Computed values

VWN2 (Imm2), neutral N vacancy, 32-atom cell | optB86b-vdW | density of states within about 0.4 eV of the Fermi energy: 0.449 states/eV per atom
TiMo3CN3 (P3m1) | r²SCAN | density of states within about 0.4 eV of the Fermi energy: 0.359 states/eV per atom | spin polarization near EF: -8.23 % | largest local magnetic moment (spin contribution): 0.394 μ_B
orthorhombic WFe2B3 (Amm2), neutral missing B atom (VB) (site 2 of 4), supercell size: 36 atoms | r²SCAN | density of states within about 0.4 eV of the Fermi energy: 0.443 states/eV per atom | spin polarization near EF: -20.10 % | net spin magnetisation per cell: 25.45 μ_B | largest local magnetic moment (spin contribution): 2.190 μ_B
trigonal Be2YNbSi2 (P-3m1), neutral interstitial B (B(i)), (0001) biaxial strain ε = +2% (indexed on the ordered crystal's axes), 24 atoms per cell | GGA-PBEsol | density of states within about 0.4 eV of the Fermi energy: 0.272 states/eV per atom
tetragonal Ni2Al5 (I4/mmm) | DFT-LDA | density of states within about 0.4 eV of the Fermi energy: 0.344 states/eV per atom
hexagonal Zr3O (P6322) | GGA-PBEsol | density of states within about 0.4 eV of the Fermi energy: 0.688 states/eV per atom
monoclinic Pt3Zn3Ge2 (Pm) | optB88-vdW | density of states within about 0.4 eV of the Fermi energy: 0.326 states/eV per atom
rhombohedral Cu2Al3 (R-3m), Au-on-Cu substitution (AuCu), doped with 25% gold | PBE+D3(BJ) | density of states within about 0.4 eV of the Fermi energy: 0.306 states/eV per atom
trigonal WVS3Se (P3m1), Te-on-Se substitution (Te(Se)), 1 in every 4 substituted | PBE+D3(BJ) | density of states within about 0.4 eV of the Fermi energy: 0.303 states/eV per atom | spin polarization near EF: -18.97 % | net spin magnetisation per cell: 3.21 μ_B | largest local magnetic moment (spin contribution): 0.629 μ_B
hexagonal TaMoSe4 (P-6m2), Nb-on-Ta substitution (NbTa), 1 in every 4 substituted | rev-vdW-DF2 | density of states within about 0.4 eV of the Fermi energy: 0.373 states/eV per atom
orthorhombic PdNiSi2 (Pmc21), Li-on-Pd substitution (LiPd), doped with 25% lithium | DFT-LDA | density of states within about 0.4 eV of the Fermi energy: 0.284 states/eV per atom
BAlSb2 (R3m), neutral Sb vacancy (next to 1 Al and 3 B), 28-atom cell | DFT-LDA | density of states within about 0.4 eV of the Fermi energy: 0.214 states/eV per atom
orthorhombic NbMoS4 (Pmma), neutral missing Nb atom (VNb), supercell size: 24 atoms | optB88-vdW | density of states within about 0.4 eV of the Fermi energy: 0.567 states/eV per atom
Pt (Fm-3m), neutral Pt vacancy, 27-atom cell | DFT-LDA | density of states within about 0.4 eV of the Fermi energy: 1.472 states/eV per atom
rhombohedral ordered Hf0.8Ti0.2N (R-3m) | GGA-PBE | density of states within about 0.4 eV of the Fermi energy: 0.344 states/eV per atom
trigonal InAlCO (P3m1), Sn-on-In substitution (SnIn), 1 in every 9 substituted | DFT-LDA (remark: doubtful) | density of states within about 0.4 eV of the Fermi energy: 0.084 states/eV per atom
orthorhombic Al4N3P (Amm2), neutral N self-interstitial (N(i)), supercell size: 32 atoms | r²SCAN | density of states within about 0.4 eV of the Fermi energy: 0.064 states/eV per atom
Hf2ZrSTe4Se (Cm) | rev-vdW-DF2 | density of states within about 0.4 eV of the Fermi energy: 0.255 states/eV per atom | enthalpy of mixing ΔH_mix from the Cm end members Hf2ZrSSe5 and Hf2ZrSTe5: 3.924 meV per atom
monoclinic Zr2Nb3CN4 (Cm) | vdW-DF2 | density of states within about 0.4 eV of the Fermi energy: 0.361 states/eV per atom
cubic ordered Zr0.75Ti0.25C (Pm-3m) | WC | density of states within about 0.4 eV of the Fermi energy: 0.167 states/eV per atom
trigonal WMo2 (P-3m1), Cr-on-W substitution (CrW), doped with 25% chromium | GGA-PBEsol | density of states within about 0.4 eV of the Fermi energy: 0.672 states/eV per atom
hexagonal Ti6SeS5 (P-6m2), neutral missing S atom (VS) (site 1 of 3), supercell size: 36 atoms | GGA-PBEsol | density of states within about 0.4 eV of the Fermi energy: 0.660 states/eV per atom
trigonal Hf2SSe2Te (P3m1), As-on-Te substitution (AsTe), 1 in every 4 substituted | PBE+D3(BJ) (remark: doubtful: the average over energy may be far from the value at the Fermi level itself, and can even change the other way) | density of states within about 0.4 eV of the Fermi energy: 0.219 states/eV per atom
Chevrel-phase BaMo6S8, neutral missing S atom (VS) (4-fold site), supercell size: 30 atoms | GGA-PBEsol | density of states within about 0.4 eV of the Fermi energy: 0.536 states/eV per atom
monoclinic WMo2VSO7 (Cm) | rVV10 (remark: doubtful) | density of states within about 0.4 eV of the Fermi energy: 0.201 states/eV per atom
TaNbN (P31m), C substituting for N (site 2 of 2), 1 in 9 | DFT-LDA | density of states within about 0.4 eV of the Fermi energy: 0.380 states/eV per atom
monoclinic ordered Zr0.4Ti0.6N (C2/m), neutral Zr antisite on the Ti site (ZrTi) (site 1 of 2), supercell size: 30 atoms | r²SCAN | density of states within about 0.4 eV of the Fermi energy: 0.391 states/eV per atom
trigonal HfZrVN3 (P3m1) | GGA-PBEsol (remark: doubtful: the cell's symmetry or starting geometry may have kept it from a lower structure) | density of states within about 0.4 eV of the Fermi energy: 0.545 states/eV per atom
Co2FeAl (P4/mmm), Ge substituting for Al, 25% Ge | GGA-PBEsol | density of states within about 0.4 eV of the Fermi energy: 0.497 states/eV per atom | spin polarization near EF: -18.90 % | net spin magnetisation per cell: 20.84 μ_B | largest local magnetic moment (spin contribution): 2.869 μ_B
PtNiCu2Al4 (Pmm2) | revPBE | density of states within about 0.4 eV of the Fermi energy: 0.261 states/eV per atom
PtSe2, ultrathin sheet | GGA-PBE (remark: doubtful: the average over energy may be far from the value at the Fermi level itself, and can even change the other way) | density of states within about 0.4 eV of the Fermi energy: 0.012 states/eV per atom
hexagonal InAu2Bi (P-6m2) | GGA-PBE | density of states within about 0.4 eV of the Fermi energy: 0.374 states/eV per atom